Calculated properties

## RhAuCuZn (space group F-43m)
HSE results
density of states within about 0.2 eV of the Fermi level: 0.151 states/eV per atom
mean Fermi velocity: 11.25 10⁵ m/s

## ZrNi2Sn (space group P63/mmc), (10-10) surface, 7.3 Å film
GGA-PBEsol results
density of states within about 0.2 eV of the Fermi level: 0.929 states/eV per atom

## CaCrO3(001) (space group Pnma), 7.8 Å thick film
vdW-DF-C09 results
remark: not the ground state
density of states within about 0.2 eV of the Fermi level: 0.572 states/eV per atom
spin polarisation near the Fermi level: 99.90 %
largest spin moment on one atom: 2.295 μB

## Y2ZnGa3(11-20) (space group P3m1), 8.7 Å thick film
BEEF-vdW results
density of states within about 0.2 eV of the Fermi level: 0.517 states/eV per atom

## Sc5PSe4(100) (space group I4/m), 4.3 Å thick film
HSE03 results
remark: doubtful
density of states within about 0.2 eV of the Fermi level: 0.455 states/eV per atom

## HfAuZn4(11-20) (space group P6/mmm), 8.6 Å thick film
HSE results
density of states within about 0.2 eV of the Fermi level: 0.367 states/eV per atom

## NaNiO2 (space group Pmmn)
r²SCAN+rVV10 results
density of states within about 0.2 eV of the Fermi level: 0.231 states/eV per atom

## BaAuGa2 (space group R-3m)
GGA-PBEsol results
density of states within about 0.2 eV of the Fermi level: 0.682 states/eV per atom
mean Fermi velocity: 4.665 10⁵ m/s

## Ti2Co(100) (space group I4/mcm), 11.6 Å thick film
r²SCAN results
density of states within about 0.2 eV of the Fermi level: 1.192 states/eV per atom

## Y3AgZn2 (space group P4/mmm), (110) surface, 10.0 Å film
vdW-DF2 results
density of states within about 0.2 eV of the Fermi level: 1.074 states/eV per atom

## FeCo4Pt5(110) (space group Pmmm), 6.5 Å thick film
r²SCAN results
density of states within about 0.2 eV of the Fermi level: 0.743 states/eV per atom
spin polarisation near the Fermi level: -43.19 %
largest spin moment on one atom: 3.430 μB

## Hf2WSi2(100) (space group P4/mbm), 9.9 Å thick film
r²SCAN+SOC results
density of states within about 0.2 eV of the Fermi level: 0.637 states/eV per atom

## EuCuGa3 (space group I4mm), (100) surface, 6.3 Å film
GGA-PBEsol results
remark: not the ground state; doubtful
density of states within about 0.2 eV of the Fermi level: 0.977 states/eV per atom

## Pt2Pd2Sn, (100) thin film, ~9 Å thick ({100} of the parent tetragonal lattice), outermost Pd replaced by Ni
GGA-PBEsol results
density of states within about 0.2 eV of the Fermi level: 0.950 states/eV per atom
spin polarisation near the Fermi level: -28.78 %
largest spin moment on one atom: 0.471 μB

## SrZn2AlSi(100) (space group I4mm), 8.5 Å thick film
SG4 results
density of states within about 0.2 eV of the Fermi level: 0.433 states/eV per atom

## AgAuPdSn(11-20) (space group P3m1), 6.2 Å thick film
TM results
density of states within about 0.2 eV of the Fermi level: 0.405 states/eV per atom